{"compound": "α-Al2O3", "space_group": "R-3c", "system": "Ca on Al's site next to Hf on Al's site, charge +1, spin 1/2, about C1 symmetry, nucleus: Al with 6 O at 1.84 to 1.97 Å, 1.87 Å from the atom with the most spin", "method": "r²SCAN on HSE06 geometries", "²⁷Al CQ [MHz]": 1.29, "∫(ρ↑ − ρ↓) dV over the atom's Voronoi cell [electrons]": -0.004}